Calculated properties

Calculations on an ordered monolayer of the phosphonic acid C11H26NO3P (R-PO(OH)2 → RPO3H* + ½ H2, R = 11-aminoundecyl) on bare Al(111) (4.84 molecules per nm², 1 per cell) with BEEF-vdW on rev-vdW-DF2 geometries (remark: not checked against measurements; a thicker slab binds a little more weakly) yield an energy of reaction per attached molecule starting from the unfunctionalised substrate and the gas (negative if downhill) of -2.75 eV.